Simulation summary

Compound  Space group  Case  Method  Remark  Result
orthorhombic HfCoSi2  Cmcm  (001) surface plane, thickness t = 7.8 Å  r2SCAN  -  specific surface energy 1.7 J m-2
tetragonal Mg4PdAl  I422  -  EAM (force field)  without LO-TO splitting  highest phonon wavenumber at q = 0 (without LO–TO splitting) 327 cm-1